Simulation summary

compound  space group  theory  result
CuRuF5  Imm2  r²SCAN  plasma frequency 1.51 eV; rms Fermi velocity 1.81 ×10⁵ m/s; resistivity times mean free path 40.1 ×10⁻¹⁶ Ω m²; lowest plasma frequency 0.73 eV; highest plasma frequency 1.99 eV; resistivity times mean free path along best axis 23.0 ×10⁻¹⁶ Ω m²
MgCuAu4  C2/m  r²SCAN  plasma frequency 7.32 eV; rms Fermi velocity 11.2 ×10⁵ m/s; resistivity times mean free path 10.7 ×10⁻¹⁶ Ω m²; lowest plasma frequency 6.61 eV; highest plasma frequency 8.09 eV; resistivity times mean free path along best axis 8.98 ×10⁻¹⁶ Ω m²
triclinic ScMg2In3  #2  r²SCAN  plasma frequency 4.28 eV; rms Fermi velocity 5.73 ×10⁵ m/s; resistivity times mean free path 16.6 ×10⁻¹⁶ Ω m²; lowest plasma frequency 3.58 eV; highest plasma frequency 4.84 eV; resistivity times mean free path along best axis 13.4 ×10⁻¹⁶ Ω m²
monoclinic CaPd3P2  #12  r²SCAN  plasma frequency 3.40 eV; rms Fermi velocity 4.03 ×10⁵ m/s; resistivity times mean free path 18.3 ×10⁻¹⁶ Ω m²; lowest plasma frequency 3.07 eV; highest plasma frequency 3.77 eV; resistivity times mean free path along best axis 15.8 ×10⁻¹⁶ Ω m²
cubic RhIr7  #225  r²SCAN  plasma frequency 9.69 eV; rms Fermi velocity 7.40 ×10⁵ m/s; resistivity times mean free path 4.08 ×10⁻¹⁶ Ω m²
Ca3Rh2Ge7  Cmmm  r²SCAN  plasma frequency 4.32 eV; rms Fermi velocity 5.99 ×10⁵ m/s; resistivity times mean free path 16.7 ×10⁻¹⁶ Ω m²; lowest plasma frequency 2.45 eV; highest plasma frequency 5.01 eV; resistivity times mean free path along best axis 12.1 ×10⁻¹⁶ Ω m²
tetragonal YPd4In3  #123  r²SCAN  plasma frequency 5.98 eV; rms Fermi velocity 7.90 ×10⁵ m/s; resistivity times mean free path 11.1 ×10⁻¹⁶ Ω m²; lowest plasma frequency 5.90 eV; highest plasma frequency 6.02 eV; resistivity times mean free path along best axis 11.0 ×10⁻¹⁶ Ω m²
tetragonal Pd3Pt2Ag  #123  r²SCAN  plasma frequency 5.67 eV; rms Fermi velocity 3.95 ×10⁵ m/s; resistivity times mean free path 7.83 ×10⁻¹⁶ Ω m²; lowest plasma frequency 4.71 eV; highest plasma frequency 6.09 eV; resistivity times mean free path along best axis 6.63 ×10⁻¹⁶ Ω m²
tetragonal La8Sb5Te  #82  r²SCAN+rVV10  plasma frequency 1.87 eV; rms Fermi velocity 2.02 ×10⁵ m/s; resistivity times mean free path 29.8 ×10⁻¹⁶ Ω m²; lowest plasma frequency 1.84 eV; highest plasma frequency 1.93 eV; resistivity times mean free path along best axis 27.9 ×10⁻¹⁶ Ω m²
Rh4Ir5  Immm  r²SCAN  plasma frequency 8.46 eV; rms Fermi velocity 6.22 ×10⁵ m/s; resistivity times mean free path 4.56 ×10⁻¹⁶ Ω m²; lowest plasma frequency 7.99 eV; highest plasma frequency 9.12 eV; resistivity times mean free path along best axis 3.86 ×10⁻¹⁶ Ω m²
orthorhombic Mg4In5Bi  #47  r²SCAN  plasma frequency 6.88 eV; rms Fermi velocity 10.5 ×10⁵ m/s; resistivity times mean free path 11.5 ×10⁻¹⁶ Ω m²; lowest plasma frequency 6.69 eV; highest plasma frequency 7.12 eV; resistivity times mean free path along best axis 11.2 ×10⁻¹⁶ Ω m²
orthorhombic ScTeSe  #63  r²SCAN+rVV10  plasma frequency 3.42 eV; rms Fermi velocity 7.52 ×10⁵ m/s; resistivity times mean free path 34.6 ×10⁻¹⁶ Ω m²; lowest plasma frequency 1.19 eV; highest plasma frequency 5.67 eV; resistivity times mean free path along best axis 13.8 ×10⁻¹⁶ Ω m²